First-principles data

crystal; case; method; remark; result
single Hf_Si defect 2.7 Å beneath the Si-terminated IrSi(011) surface; c > a > b cell setting; r²SCAN+rVV10 on rescaled rev-vdW-DF2 geometries; "the same calculation in rev-vdW-DF2 missed its lab check on pure metals; a whole plane shifted sideways, so it may depend on the slab's size"; substitutional formation energy E_form (Hf supplied by solid hafnium, Si removed to solid silicon) -0.24 eV
As_Rh substitutional defect in the outermost plane of the stepped Rh(211) facet; -; RPBE on rescaled rev-vdW-DF2 geometries; the same calculation in rev-vdW-DF2 missed its lab check on pure metals; "As-on-Rh defect formation energy E_f (chemical potentials: gas-phase AsH3 − 3/2 H2 for As, elemental solid for Rh) -2.52 eV; impurity segregation energy, E(this site) − E(same site type 4.5 Å deep) -2.22 eV"
Ni in place of one Si atom 2.5 Å below the Si-terminated tetragonal MoSi2(112) surface; -; r²SCAN+rVV10 on rescaled rev-vdW-DF2 geometries; the same calculation in rev-vdW-DF2 missed its lab check on pure metals; "energy of substituting an atom from ferromagnetic solid nickel for silicon, with the removed atom going to solid silicon 1.29 eV; impurity segregation energy, E(this site) − E(same site type 4.4 Å deep) -0.60 eV"
C in place of one Co atom 0.7 Å below the Si-terminated CoSi2(111) surface; -; rev-vdW-DF2; "this method missed its lab check on pure metals; the thin clean slab is slightly more stable with its upper planes slid"; "energy of substituting carbon from gaseous CH4 less 2 H2 for cobalt, with the removed atom going to ferromagnetic solid cobalt 3.92 eV; impurity segregation energy, E(this site) − E(same site type 3.8 Å deep) -0.28 eV"
Ti_Ir substitutional defect in the outermost plane of the stepped Ir(211) facet; -; BEEF-vdW on rescaled rev-vdW-DF2 geometries; the same calculation in rev-vdW-DF2 missed its lab check on pure metals; "substitutional formation energy E_form (Ti supplied by solid titanium, Ir removed to solid iridium) -2.32 eV; impurity segregation energy, E(this site) − E(same site type 4.6 Å deep) 0.11 eV"
single O dopant replacing a host atom 3.1 Å under the W(100) surface; O does not stay on-site when relaxed; RPBE on rescaled rev-vdW-DF2 geometries; the same calculation in rev-vdW-DF2 missed its lab check on pure metals; "reaction energy for substituting O for W, consuming H2O(g) and releasing H2(g) and W(s) 3.41 eV; impurity segregation energy, E(this site) − E(same site type 4.6 Å deep) -0.38 eV"
substitutional Ta on one Si site 4.4 Å below the Si-terminated C54-TiSi2(111) surface; cell edges a₀ < b₀ < c₀; rev-vdW-DF2; "this method missed its lab check on pure metals; the clean surface is partly reconstructed"; substitutional formation energy E_form (Ta supplied by solid tantalum, Si removed to solid silicon) 1.53 eV
single Sn dopant replacing a host atom 3.0 Å under the Mo(100) surface; -; rev-vdW-DF2; this method missed its lab check on pure metals; "ΔE_sub for host + α-Sn(s) → Sn-substituted host + Mo(s) 0.60 eV; impurity segregation energy, E(this site) − E(same site type 4.6 Å deep) -0.46 eV"
P in place of one Si atom 4.4 Å below the Si-terminated tetragonal WSi2(112) surface; -; BEEF-vdW on rescaled rev-vdW-DF2 geometries; the same calculation in rev-vdW-DF2 missed its lab check on pure metals; P-on-Si defect formation energy E_f (chemical potentials: gas-phase PH3 − 3/2 H2 for P, elemental solid for Si) -0.08 eV
Cu in place of one Si atom 4.9 Å below the Ni/Si-terminated NiSi(111) surface; axes b < a < c; BEEF-vdW on rescaled rev-vdW-DF2 geometries; the same calculation in rev-vdW-DF2 missed its lab check on pure metals; substitutional formation energy E_form (Cu supplied by solid copper, Si removed to solid silicon) 1.10 eV
Ta_Ni defect 4.2 Å beneath the Al/Ni-terminated (110) surface of NiAl; -; r²SCAN+rVV10 on rescaled rev-vdW-DF2 geometries; the same calculation in rev-vdW-DF2 missed its lab check on pure metals; substitution energy of Ta for Ni relative to solid Ta and ferromagnetic bulk Ni 2.82 eV
single C dopant replacing a host atom 2.3 Å under the Ru(10-11) surface; C does not stay on-site when relaxed; RPBE on rescaled rev-vdW-DF2 geometries; "the same calculation in rev-vdW-DF2 missed its lab check on pure metals; metastable, as a structure with a displaced host atom lies lower"; "E_sub (C from CH4(g) − 2 H2(g), Ru to Ru(s)) 4.45 eV; impurity segregation energy, E(this site) − E(same site type 4.4 Å deep) -0.20 eV"